Simulation summary

| compound | symmetry | system | method | result |
|---|---|---|---|---|
| AgAl₃Sb₂Te₂ | P4̄m2 | - | MGGAC | CBM effective mass 0.39 m_e |
| CrSnO₂ | P6₃/mmc | -0.75% biaxial strain in the (11-20) plane | r2SCAN meta-GGA | lattice parameter along the a axis 3.046 Å; unit-cell parameter c 12.99 Å; crystal density 6.408 g/cm3; mean distance to the closest neighbouring atom 2.075 Å; shortest Cr–neighbor distance in the first coordination shell 2.008 Å; longest center-to-vertex distance in the Cr coordination polyhedron 2.018 Å |